At the RPBE at r2SCAN's lattice level, C on O's site next to C on O's site in beta-Ga2O3 [C2/m] (charge -2, at a 3-fold site of O, Ci but nearly C2h symmetry) shows a d(C–C) at the defect of 1.568 Å. According to DFT-r2SCAN, an O atom (bonded to 3 Ga; 3.54 Å from the defect) at an O vacancy holding one H (charge +1; as H on metal; the missing O was bonded to 3 Ga; nearest metals Ga at 1.8 Å, Ga at 2.2 Å, Ga at 2.4 Å, Ga at 3.3 Å and Ga at 3.5 Å) in amorphous Ga-Zn-O with Ga:Zn = 5:1 (remark: such values missed their lab check; a learned potential made the glass) has a C_Q(¹⁷O) of 5.95 MHz and an EFG asymmetry parameter η of 0.27. According to DD-PBE0, amorphous indium zinc oxide (In:Zn = 1:5 in atomic ratio) with interstitial chlorine (site where it sits as a chloride ion in charge state -1, Cl bonded to Zn at 2.29 Å and In at 2.73 Å, EF at the CBM, relative to ½Cl2) (remark: a learned potential made the glass; not checked against measurements; one site in one model; includes a lasting rearrangement of the glass) has a formation energy of the defect in the -1 charge state of -1.62 eV. At the HSE06-D3(BJ)//r2SCAN+rVV10 level, the reaction O-H* + Ru(EtCp)2 → O-Ru(EtCp)* + EtCpH (Ru(EtCp)2 = bis(ethylcyclopentadienyl)ruthenium) at a full inhibitor layer of (dimethylamino)trimethylsilane (bound by SiMe3(NMe2) + H* → SiC3H9* + C2H7N; 3.9 per nm²), less one molecule per cell, on amorphous Ta2O5 surface bearing 4.7 OH groups per nm² (supercell area of 1.27 nm²) (remark: not checked against measurements; one patch of a glass that a learned potential made; the slab has a lower form) shows an apparent barrier (transition state vs. separated reactants) of 2.04 eV, a shift of the transition-state energy by the inhibitor, inhibited less uninhibited surface, each at its best site of 1.95 eV, an E(adsorbed products) − E(separated reactants) of 1.38 eV and a ΔE_rxn (separated reactants → separated products) of 2.07 eV. At the ωB97X-D3(BJ) level, gaseous RhS (name: rhodium monosulfide) shows a ZPE of 0.032 eV and a vibrational constant ωe of 524 cm^-1. According to r2SCAN+rVV10, a slab model of the orthorhombic Pca21 HfO2 (011) surface (free-standing, 12 cation layers) (c-axis polarization, 37 Å² cell, 3 H2O added to each surface, 1 H⁺ relocated from the positively poled to the negatively poled surface) (remark: not checked against measurements) has a ratio of mid-film to bulk polar displacement along the bulk polar direction of 104 %, a magnitude of the in-plane cation–anion polar displacement at the film center of 0.203 Å and a mid-film polar displacement δz (cations relative to anions, z toward the positive face) of 0.219 Å. At the ωB97M-V//ωB97X-D3(BJ) level, gaseous HfCl2(NMe2)2 (name: dichlorobis(dimethylamido)hafnium) shows a nitrogen 2p content of the orbital vacated by vertical electron removal of 65 %, a hydrogen 1s content of the orbital vacated by vertical electron removal of 17 %, a hafnium 5d content of the orbital vacated by vertical electron removal of 8 %, a chlorine 3p content of the orbital vacated by vertical electron removal of 5 % and a r.m.s. radius of the orbital that loses an electron on vertical ionisation of 1.7 Å. At the transition-state theory on r2SCAN+rVV10 level, butyltrihydroxysilane adsorbed on bare (0001) face of ruthenium (A = 1.01 nm², P = 10 Pa) shows a log10 of the equilibrium site occupancy (fraction of sites) by the intact molecule at 250 °C, neglecting reactions of 0.0. At the PBEsol on r2SCAN geometries level, Si diffusion via vacancies in cubic ZrN [Fm-3m, No. 225] (occupying the Zr lattice site, associated with a missing Zr atom) (remark: the same calculation in r2SCAN missed its lab check) shows an activation energy of diffusion at a fixed vacancy concentration of 3.81 eV. According to ωB97X-D3(BJ), gaseous Hf(NH2)⁺ (singlet, cation of: amidohafnium) has a Hf Hirshfeld charge of 0.97 e and a Hirshfeld group charge q(NH2) of the amido ligand of 0.03 e. According to RPBE on r2SCAN+rVV10 geometries, a short-circuited capacitor of tetragonal P4mm BaTiO3(001) with Ir-terminated IrAl(001) electrodes (17 cation layers, TiO2-terminated, CsCl-type IrAl strained to match the film, abrupt interfaces, single domain) (remark: not checked against measurements; the electrode is strained by up to 6.2%; carriers spilled into the film in r2SCAN+rVV10, so barriers and fields reflect a pinned band edge, not the interface) has an out-of-plane electric field in the film (negative when opposite to the polarization) of -1.4 MV/cm. According to vdW-DF2, WCl6 on unpassivated CoSi2(111), Si-Co-Si trilayer-terminated (coverage 0.91 per nm², reacted: split into WCl5 (on Co and Si) and Cl (on Si), 1 W-Cl bond opened) (remark: not checked against measurements; other products may be lower) has a reactive adsorption energy from the gas (negative if exothermic) of -1.56 eV.